* low-density amorphous InGaZnO4 (4.75 g/cm³), O atom (neighbours Zn at 2.05 Å (which has 4 O), In at 2.17 Å (5 O), In at 2.19 Å (3 O), In at 2.30 Å (6 O); 2.94 Å from the defect) at an O vacancy (charge 0; the missing O was bonded to 2 In and 1 Zn; nearest metals In at 1.8 Å, Zn at 2.2 Å, In at 2.5 Å, Ga at 3.3 Å and In at 3.6 Å), broadened by 1 eV, energy scale aligned to the experimental peak of ZnO: r2SCAN with half a core hole (remark: not checked against measurements; a learned potential made the glass; includes a lasting rearrangement of the glass) O K-edge σ_abs at peak 1 of 4 1.33 Mb, cross section at the 2nd of 4 maxima in the O K-edge NEXAFS 0.68 Mb, O K-edge NEXAFS cross section at the 3rd of 4 maxima 0.89 Mb, peak absorption cross section σ_peak at the oxygen K edge (4th peak out of 4) 0.60 Mb
* gas-phase abstraction Ir(MeCp)(cod) + H → Ir(cyclo[CH2CH2CHCHCH2CHCHCH])(MeCp) + H2, cod: 1,5-cyclooctadiene: transition-state theory with Eckart tunneling on PBE0-D3(BJ)//ωB97X-D3(BJ) (remark: not checked against measurements) log₁₀ of the rate coefficient in cm³ molecule⁻¹ s⁻¹ at 100 °C in the high-pressure limit -11.1, log₁₀ of the rate coefficient in cm³ molecule⁻¹ s⁻¹ at 200 °C in the high-pressure limit -10.9, log₁₀ of the rate coefficient in cm³ molecule⁻¹ s⁻¹ at 300 °C in the high-pressure limit -10.8, log₁₀ of the rate coefficient in cm³ molecule⁻¹ s⁻¹ at 400 °C in the high-pressure limit -10.7
* α-cristobalite SiO2(101) with 4.9 single silanols per nm², reaction O-H* + GaEt3 → O-GaEt2* + C2H6 (first ligand exchange), 1.63 nm² cell: HSE06-D3(BJ)//r2SCAN+rVV10 (remark: not checked against measurements) adsorption energy prior to reaction, negative for binding -1.01 eV, reaction energy with both reactants and products at infinite separation -1.51 eV, reaction energy ΔE, separated reactants → separated products, at the most favorable site found -1.86 eV, energy of the adsorbed products relative to the separated reactants, before desorption -1.87 eV, energy cost of desorbing the gaseous product from the surface 0.36 eV
* Al on the Zr sublattice paired with a missing O atom at the 180° ferroelectric domain wall on (100) in polar orthorhombic (Pca2₁) ZrO2, defect complex of charge +1 at (0, 0, 0) and (0.25, -0.25, 0.25) in the paraelectric parent cell, 3-coordinated O site, one per 51 Å² of wall, tetragonal pattern unreversed, polar layers unshifted, oxygen staying within its cation tetrahedron as the wall advances: HSE06 on r2SCAN+rVV10 geometries (remark: not checked against measurements; the defect partly reverses its neighbours; the wall slides freely from some places; the fixed cell favours places midway through a step; depends on the cell's width; only estimated from the clean wall's barrier; uncorrected for its images' field, which can attract the wall) overall energy barrier for the domain wall to pass the defect, easier direction 0.359 eV, ΔE_barrier for the DW to pass the defect, overall, harder direction 0.482 eV
* gas-phase reaction Rh(MeCp)(cod) + H2 → RhH(cod) + MeCpH, cod: 1,5-cyclooctadiene: CCSD(T)//PBE0-D3(BJ) (remark: not checked against measurements; the saddle lies below the separated products; oxidative addition wasn't searched) single-step enthalpy barrier at 298 K from separated reactants 167.9 kJ/mol
* clean Ru(0001), tricarbonyl(trimethylenemethane)ruthenium adsorbed on a full inhibitor layer of pivalic acid (bound by tBuCOOH → C5H9O2* + ½ H2; 3.8 per nm²), less one molecule per cell,, A = 1.57 nm², P = 10 Pa: transition-state theory on r2SCAN+rVV10 (remark: not checked against measurements; it binds more strongly between the inhibitors; with estimated vibrations) log10 of the equilibrium fractional coverage by the intact molecule at 250 °C, ignoring reactions -9.1
* the gas-phase dissociation AlMe2(O2CH)⁻ → AlMe(O2CH)⁻ (rearranged) + CH3: ωB97M-V//ωB97X-D3(BJ) (remark: not checked against measurements; the ion is at best metastable) dissociation energy at 0 K 2.43 eV
* ferroelectric orthorhombic HfO2, V(O) defect, charge +1, spin 1/2, on the O site with 3 Hf at a mean 2.10 Å, about C1 symmetry, nucleus: Hf with 6 O at 2.03 to 2.18 Å, 3.9 Å from the atom with the most spin: HSE (remark: hardly checked against measurements for such a metal; the electron may be partly the host's own; the orbital term is left out, and may be large; the isotropic part lacks core polarization) ¹⁷⁷Hf A-tensor eigenvalue of smallest magnitude 88.1 MHz, principal component of A(¹⁷⁷Hf) with the second-largest magnitude 89.5 MHz, largest-magnitude principal value of the ¹⁷⁷Hf hyperfine tensor 112 MHz